First-principles data

| formula | symmetry | theory | V/N [Å³ per atom] |
|---|---|---|---|
| orthorhombic TaVB3 | Cmcm, orthorhombic | r²SCAN | 9.2 |
| cubic Sc6Hg2N | Fm-3m, cubic | GGA-PBEsol | 19.0 |